Computed values

According to PBEsol on HSE06 geometries, Mg on Ge's site in α-quartz GeO2 in P3121 (charge +1, spin 3/2, about C2 symmetry, nucleus: Ge with 4 O at 1.72 to 1.82 Å, 1.82 Å from the atom with the most spin, mean of 2 alike) (remark: a lower, rearranged state exists; the ground state is unsure) has a C$_Q$(⁷³Ge) of -33.9 MHz and a net unpaired spin inside the atomic Voronoi polyhedron of -0.012 electrons.